Calculated properties

compound & space group & case & theory & remark & result \\
\hline
Sn$_4$O$_5$ & C2/m, #12 & - & r²SCAN & - & electronic DOS in a window of about ±0.2 eV centered on the Fermi energy 0.140 states/eV per atom \\
MgGa$_2$Te$_4$ & Aem2, #39 & - & PET-OMat-S (machine-learned potential) & - & incompressibility 25 GPa \\
ilmenite ZnSnO$_3$ & - & - & r²SCAN & - & photon energy at which the absorption coefficient reaches 10 μm⁻¹ 3.789 eV; reflectance at 589 nm 12.75 %; refractive index at 589 nm 2.111; imaginary part of the refractive index at 589 nm 0.001; refractive index at 193 nm 2.141; imaginary part of the refractive index at 193 nm 0.692 \\
ScNbN$_2$ & P$\bar{3}$m1, #164 & - & PET-OMAD-S (machine-learned potential) & - & formation energy from the elements -1.70 eV/atom \\
Sc$_6$Bi$_2$SbTe$_3$ & C2/m, #12 & -3% isotropic strain within the (001) plane & MS1 & - & electronic DOS in a window of about ±0.4 eV centered on the Fermi energy 0.505 states/eV per atom \\
Pb$_3$SnS$_4$ & C2/c, #15 & uniaxially strained by -1.5% along [001], zero transverse strain & PET-OMat-S (machine-learned potential) & - & strain energy per atom 1.703 meV/atom; uniaxial stress (+ tensile, − compressive) -1.385 GPa \\
CrAl & I4$_1$/amd, #141 & - & PBEsol & - & electronic DOS in a window of about ±0.2 eV centered on the Fermi energy 1.288 states/eV per atom; spin polarization ratio near the Fermi energy 56.62 %; maximum local spin moment 1.077 Bohr magnetons \\
TcCl$_6$ & P$\bar{3}$1m, #162 & - & r²SCAN & - & total magnetic moment per atom 0.14 μB/atom \\
Sr$_2$Pt$_3$LiSb$_4$ & P$\bar{4}$m2, #115 & - & PET-OMat-S (machine-learned potential) & - & second-order elastic constant C$_{44}$ 11.31 GPa; Poisson's ratio (Voigt–Reuss–Hill average) 0.391; longitudinal sound velocity v$_l$ (polycrystalline) 3.284 km/s; v$_t$ (polycrystal) 1.387 km/s; elastic Debye temperature θ$_D$ 161.9 K \\
Ag$_9$Li & Pmmm, #47 & - & r²SCAN & - & incompressibility 89 GPa \\
RbKCdO$_2$ & I4mm, #107 & +3% isotropic strain within the (001) plane & revTPSS & doubtful & direction-averaged hole mass m$_h$ (harmonic mean) 2.433 mₑ \\
Cu$_3$CS$_4$ & I$\bar{4}$2m, #121 & +1% [001] uniaxial strain & r²SCAN & - & atomic volume 15.4 A^3/atom \\